DFT results

Compound & Symmetry & Functional & Result \\
\hline
MgLaH$_5$ & #63 & r²SCAN & main component V$_{zz}$ of the EFG tensor at La -6.77 ×10²¹ V/m²; electric field gradient asymmetry η at the lanthanum nucleus 0.51; absolute value of the nuclear quadrupole coupling constant of lanthanum 33.7 MHz; highest pure quadrupole resonance frequency of lanthanum 7.03 MHz; main component V$_{zz}$ of the EFG tensor at Mg 0.87 ×10²¹ V/m²; electric field gradient asymmetry η at the magnesium nucleus 0.94 \\
ZrInTe$_2$ & #160 & r²SCAN+rVV10 & main component V$_{zz}$ of the EFG tensor at In 1.49 ×10²¹ V/m²; electric field gradient asymmetry η at the indium nucleus 0.00; absolute value of the nuclear quadrupole coupling constant of indium 27.8 MHz; highest pure quadrupole resonance frequency of indium 4.63 MHz; main component V$_{zz}$ of the EFG tensor at Zr -4.07 ×10²¹ V/m²; electric field gradient asymmetry η at the zirconium nucleus 0.00 \\
SnTiScC & #186 & r²SCAN & main component V$_{zz}$ of the EFG tensor at Sc 1.54 ×10²¹ V/m²; electric field gradient asymmetry η at the scandium nucleus 0.00; absolute value of the nuclear quadrupole coupling constant of scandium 8.19 MHz; highest pure quadrupole resonance frequency of scandium 1.76 MHz; main component V$_{zz}$ of the EFG tensor at Ti 1.61 ×10²¹ V/m²; electric field gradient asymmetry η at the titanium nucleus 0.00 \\
CaIr2In5 & Immm & r²SCAN & main component V$_{zz}$ of the EFG tensor at Ca 3.13 ×10²¹ V/m²; electric field gradient asymmetry η at the calcium nucleus 0.39; absolute value of the nuclear quadrupole coupling constant of calcium 3.08 MHz; highest pure quadrupole resonance frequency of calcium 0.650 MHz \\
AuTi$_3$C & #11 & r²SCAN & main component V$_{zz}$ of the EFG tensor at C 0.38 ×10²¹ V/m²; electric field gradient asymmetry η at the carbon nucleus 0.80 \\
CdCs$_3$Br$_6$ & #36 & r²SCAN+rVV10 & main component V$_{zz}$ of the EFG tensor at Cd 6.75 ×10²¹ V/m²; electric field gradient asymmetry η at the cadmium nucleus 0.11 \\
C$_4$H$_{18}$B$_2$P$_2$ & #14 & r²SCAN+rVV10 & main component V$_{zz}$ of the EFG tensor at B 1.16 ×10²¹ V/m²; electric field gradient asymmetry η at the boron nucleus 0.04; absolute value of the nuclear quadrupole coupling constant of boron 1.14 MHz; highest pure quadrupole resonance frequency of boron 0.570 MHz; main component V$_{zz}$ of the EFG tensor at P -8.10 ×10²¹ V/m²; electric field gradient asymmetry η at the phosphorus nucleus 0.32 \\
GaPd$_3$Sr$_6$ & #11 & r²SCAN & main component V$_{zz}$ of the EFG tensor at Ga -4.03 ×10²¹ V/m²; electric field gradient asymmetry η at the gallium nucleus 0.58; absolute value of the nuclear quadrupole coupling constant of gallium 16.7 MHz; highest pure quadrupole resonance frequency of gallium 8.78 MHz \\
Cu$_2$Pd$_7$ & #12 & r²SCAN & main component V$_{zz}$ of the EFG tensor at Cu 0.30 ×10²¹ V/m²; electric field gradient asymmetry η at the copper nucleus 0.44; absolute value of the nuclear quadrupole coupling constant of copper 1.61 MHz; highest pure quadrupole resonance frequency of copper 0.833 MHz \\
MnMg$_3$Se$_4$ & #31 & r²SCAN+rVV10 & main component V$_{zz}$ of the EFG tensor at Mn 0.118 ×10²¹ V/m²; electric field gradient asymmetry η at the manganese nucleus 0.49; absolute value of the nuclear quadrupole coupling constant of manganese 0.940 MHz; highest pure quadrupole resonance frequency of manganese 0.270 MHz \\
Ni2FeSi & P4/mmm & r²SCAN & main component V$_{zz}$ of the EFG tensor at Si 1.06 ×10²¹ V/m²; electric field gradient asymmetry η at the silicon nucleus 0.00 \\
RuMn$_8$Nb$_3$ & #156 & r²SCAN & main component V$_{zz}$ of the EFG tensor at Ru 2.45 ×10²¹ V/m²; electric field gradient asymmetry η at the ruthenium nucleus 0.21; absolute value of the nuclear quadrupole coupling constant of ruthenium 27.2 MHz; highest pure quadrupole resonance frequency of ruthenium 8.09 MHz \\
SnY$_3$Rb$_3$S$_8$ & #166 & r²SCAN+rVV10 & main component V$_{zz}$ of the EFG tensor at Sn -0.61 ×10²¹ V/m²; electric field gradient asymmetry η at the tin nucleus 0.00 \\
Re$_2$NaO$_2$F$_6$ & #12 & r²SCAN & main component V$_{zz}$ of the EFG tensor at Na 0.88 ×10²¹ V/m²; electric field gradient asymmetry η at the sodium nucleus 0.60; absolute value of the nuclear quadrupole coupling constant of sodium 2.22 MHz; highest pure quadrupole resonance frequency of sodium 1.17 MHz; main component V$_{zz}$ of the EFG tensor at Re -56.0 ×10²¹ V/m²; electric field gradient asymmetry η at the rhenium nucleus 0.13 \\
Au$_3$Fe & #123 & r²SCAN & main component V$_{zz}$ of the EFG tensor at Fe 6.89 ×10²¹ V/m²; electric field gradient asymmetry η at the iron nucleus 0.01 \\
ZnCuY & #62 & r²SCAN & main component V$_{zz}$ of the EFG tensor at Y 2.22 ×10²¹ V/m²; electric field gradient asymmetry η at the yttrium nucleus 0.38; main component V$_{zz}$ of the EFG tensor at Cu 4.38 ×10²¹ V/m²; electric field gradient asymmetry η at the copper nucleus 0.25; absolute value of the nuclear quadrupole coupling constant of copper 23.3 MHz; highest pure quadrupole resonance frequency of copper 11.8 MHz \\